Calculated properties

r2SCAN predicts that N_C in rock-salt HfC (site fraction 1/16) has a lattice parameter a of 4.627 Å, an average nearest-neighbor distance at the 6-coordinate dopant site of 2.321 Å and a change in cell volume per atom of -0.435 %.